Within RPA@PBEsol//r2SCAN+rVV10, the reaction HF(g) → HF(surface, split or whole) on hydroxylated monoclinic HfO2(-111) at 2.3 terminal and 2.3 bridging OH per 100 Å², after adsorbing 6.1 HF per 100 Å² (1.31 nm² cell) (remark: not checked against measurements; a rebuilt layer, which a real surface needn't reach) is found to have a mean reaction energy between zero coverage and this coverage of -1.46 eV.
A Ga atom (bonded to 4 O; 3.56 Å from the defect) at an O vacancy (charge 0; the missing O was bonded to 1 In and 2 Ga; nearest metals In at 1.4 Å, Ga at 2.0 Å, Ga at 2.5 Å, Zn at 3.5 Å and Ga at 3.5 Å) in amorphous In-Ga-Zn oxide (In:Ga:Zn = 2:3:1) was studied in LAK on r2SCAN geometries (remark: such values missed their lab check; a learned potential made the glass), where its C_Q(⁷¹Ga) equals 7.5 MHz.